Computed values

amorphous SiO2 slab with an areal density of 4.1 OH per nm², etch step (*O)3Si(OH) + HF(g) + NH3(g) → (*O)2SiF(OH) + *OH + NH3(g) (HF breaking the Si-O back bond, with NH3 as the proton's relay), Si site with initial Si–O bond lengths of 1.60, 1.63, 1.64 and 1.64 Å, cell area 1.45 nm² | ωB97M-V//r²SCAN+rVV10 (remark: not checked against measurements; a better way to the gas may need less; one patch of a glass that a learned potential made; one site of one small amorphous model; the surface is metastable, as it has a lower form) | desorption energy of the product molecule 0.65 eV